Calculated properties

aqueous conversion of [Cu(C10H13N2O8)(H2O)]²⁻ (distorted tetrahedral, singlet, ligand bound by 1 amine N and 2 carboxyl O, protonated at amine N) to [Cu(C10H13N2O8)]²⁻ (tetrahedral, singlet, ligand bound by 1 amine N and 3 carboxyl O, protonated at amine N), balanced by liquid water; ligand, in any protonation state: ethylenediaminetetraacetate
functional: ωB97M-V/SMD//B3LYP-D4 with no outer waters
remark: not checked against measurements
ΔG° at 25 °C: -4.4 kJ mol⁻¹

the aqueous conversion of [Au(C2H3O2)2(H2O)2]⁺ (square planar, singlet, ligand bound by 2 carboxyl O) to [Au(C2H3O2)(C2H4O2)(OH)(H2O)]⁺ (square planar, singlet, ligand bound by 2 carboxyl O, protonated at carboxyl O), balanced by liquid water; ligand, in any protonation state: acetate
functional: PBE0-D3(BJ)/SMD//B3LYP-D4 with no outer waters
remark: not checked against measurements
ΔG° at 25 °C: 21.1 kJ mol⁻¹

aqueous conversion of [Ta(C9H6NO)(OH)4] (distorted octahedral, singlet, ligand bound by 1 phenolic O and 1 ring N) to [TaO(C9H6NO)(OH)2] (square pyramidal, singlet, ligand bound by 1 phenolic O and 1 ring N), balanced by liquid water; ligand, in any protonation state: 8-hydroxyquinolinate
functional: PBE0-D3(BJ)/SMD//B3LYP-D4 with no outer waters
remark: not checked against measurements
ΔG° at 25 °C: 14.6 kJ mol⁻¹

the aqueous conversion of [In(C3H4N2)2(OH)(H2O)3]²⁺ (octahedral, singlet, ligand bound by 2 ring N, protonated at ring N ×2) to [In(C3H4N2)2(OH)(H2O)4]²⁺ (pentagonal bipyramidal, singlet, ligand bound by 2 ring N, protonated at ring N ×2), balanced by liquid water; ligand, in any protonation state: pyrazole
functional: ωB97M-V/SMD//B3LYP-D4 with 12 explicit outer waters and a learned potential's vibrations
remark: not checked against measurements; unsure by about 10 kJ/mol
ΔG° at 25 °C: 24.0 kJ mol⁻¹